DFT results

We ran HSE06@PBE on cadmium zinc sulfide (Cd2Zn3S5) in Cm and found that its calculated widest gap near the Fermi level is 2.506 eV and its calculated gap between filled and empty levels is 2.506 eV. We ran LDA on a neutral H interstitial in NaH in I4/mmm (under +1% of biaxial strain in the (001) plane, 32-atom cell) and found that its calculated widest gap near the Fermi level is 2.383 eV and its calculated gap between filled and empty levels is 0.117 eV. When SiGe in Cc is calculated with PBEsol, the calculated widest gap near the Fermi level is 0.408 eV and the calculated gap between filled and empty levels is 0.408 eV. In experiments on Si0.5Ge0.5 (alloy, amorphous), the optical gap is 1.43 eV (film, hydrogenated a-Si,Ge:H, about 50 at.% Ge, magnetron sputtered, Tauc plot). When a neutral O vacancy in alpha-cristobalite SiO2 in P41212 (24-atom cell) is calculated with HSE06@PBE, the calculated widest gap near the Fermi level is 7.190 eV and the calculated gap between filled and empty levels is 7.190 eV. Experimentally, undoped SiO2 (amorphous, fused silica) has a band gap of 8.9 eV. When Ga incorporated on the Sn sublattice in tin carbide (SnC) in I-4m2 (biaxial ε_∥ = -1.5% on (001), doping level 1/16) is calculated with PBEsol, the calculated widest gap near the Fermi level is 0.911 eV and the calculated gap between filled and empty levels is 0.000 eV. We ran HSE06@PBE on a neutral N-site vacancy in aluminum nitride (AlN) (48 atoms per supercell) and found that its calculated widest gap near the Fermi level is 3.178 eV, its calculated gap between filled and empty levels is 0.872 eV, its net spin moment of the cell is 1 μB and its largest spin moment on one atom is 0.109 μB. In the lab, undoped AlN (wurtzite, P63mc) shows a band gap of 6.2 eV (300 K, direct). When chromium oxide (CrO3) in Ama2 is calculated with HSE06, the calculated widest gap near the Fermi level is 3.377 eV and the calculated gap between filled and empty levels is 3.377 eV. Experimentally, it has an optical gap of 2.0 eV. When Zn substituting for Mg in MgGaAlO4 in Imma (1 in 4) is calculated with HSE06@PBE, the calculated widest gap near the Fermi level is 5.534 eV and the calculated gap between filled and empty levels is 5.534 eV. We ran HSE06 on N incorporated on the O sublattice (site 1 of 2) in sodium tantalum niobium oxide (Na2TaNbO6) in R3 (1/18 substitution) and found that its calculated widest gap near the Fermi level is 1.675 eV, its net spin moment of the cell is 1 μB and its largest spin moment on one atom is 0.584 μB. We ran HSE06@PBE on GeSi3O8 in Pmmm and found that its calculated widest gap near the Fermi level is 5.978 eV and its calculated gap between filled and empty levels is 5.978 eV. When Ag incorporated on the Ca sublattice in SrCaAsI in Pmm2 ((001) biaxial strain ε_∥ = +1% (ordered-cell indexing), 25% Ag) is calculated with PBEsol, the calculated widest gap near the Fermi level is 0.758 eV and the calculated gap between filled and empty levels is 0.000 eV. When a neutral H interstitial defect in gallium aluminum arsenide (GaAl5As6) in Cm (36 atoms per supercell) is calculated with LAK, the calculated widest gap near the Fermi level is 1.749 eV and the calculated gap between filled and empty levels is 0.000 eV. We ran HSE06+D3(BJ)-ATM on a neutral Ta-site vacancy in tantalum niobium oxide (TaNbO5) in P21/m (28 atoms per supercell) (remark: doubtful: the moment doesn't fit the electron count, so bands are partly filled on this k-mesh) and found that its calculated widest gap near the Fermi level is 2.659 eV, its calculated gap between filled and empty levels is 0.000 eV, its net spin moment of the cell is 2 μB and its largest spin moment on one atom is 0.625 μB. We ran r2SCAN on PbCdSTe in R3m and found that its calculated widest gap near the Fermi level is 0.537 eV and its calculated gap between filled and empty levels is 0.537 eV. We ran PBEsol on a neutral Te-site vacancy in lithium barium gallium telluride (Li3BaGaTe4) in P-43m (36 atoms per supercell) and found that its calculated widest gap near the Fermi level is 0.847 eV and its calculated gap between filled and empty levels is 0.847 eV. When Br incorporated on the S sublattice in lithium gold sulfide (LiAuS) in Fddd (1/8 substitution) is calculated with PBE (remark: doubtful), the calculated widest gap near the Fermi level is 1.475 eV.